First-principles data

Calculations on ScGeNbO6 (space group Pbcn) with r2SCAN meta-GGA yield a ΔE_f of -2.8 eV per atom.
Calculations on Ti2AuGa (space group Cmcm, orthorhombic) with r2SCAN meta-GGA yield a ΔE_f of -0.5 eV per atom.
With r2SCAN meta-GGA, we obtain for PbPdSe (space group P2_13, cubic) a ΔE_f of -0.4 eV per atom.
Calculations on Sc5InN4 (space group P6_3/mmc, hexagonal) (no spin) with r2SCAN meta-GGA yield a ΔE_f of -1.9 eV per atom.
Calculations on WGaSi (space group Pbcm, orthorhombic) with r2SCAN meta-GGA yield a ΔE_f of -0.1 eV per atom.
With r2SCAN+rVV10, we obtain for KFeSeS (space group Cc, monoclinic) a ΔE_f of -1.0 eV per atom.
Calculations on Fe3Pd (space group Fm-3m, cubic) with r2SCAN meta-GGA yield a ΔE_f of 0.0 eV per atom.
Experimentally, SnF2 (monoclinic, C2/c) has a formation enthalpy of -649 kJ/mol. Calculations on gamma-SnF2 (space group P4_12_12, tetragonal) with r2SCAN+rVV10 yield a ΔE_f of -2.4 eV per atom.
With r2SCAN meta-GGA, we obtain for Sr2AlAsO6 (space group Fm-3m, cubic) a ΔE_f of -2.7 eV per atom.
Calculations on GeSe3 (space group Pmn21) with r2SCAN+rVV10 yield a ΔE_f of -0.2 eV per atom.
With r2SCAN+rVV10, we obtain for Zn3ZrS5 (space group P3m1, trigonal) (no spin) a ΔE_f of -1.2 eV per atom.
Calculations on Ca5Pd3N5 (space group P4/mmm, tetragonal) with r2SCAN meta-GGA yield a ΔE_f of -0.7 eV per atom.
With r2SCAN+rVV10, we obtain for L21 Co2TaAl a ΔE_f of -0.5 eV per atom.
Calculations on CaZn3S4 (space group P3m1, trigonal) with r2SCAN meta-GGA yield a ΔE_f of -1.2 eV per atom.
With r2SCAN+rVV10, we obtain for GeSeS3 (space group P1) a ΔE_f of -0.2 eV per atom.
With r2SCAN meta-GGA, we obtain for half-Heusler ZrNiSi a ΔE_f of -0.9 eV per atom.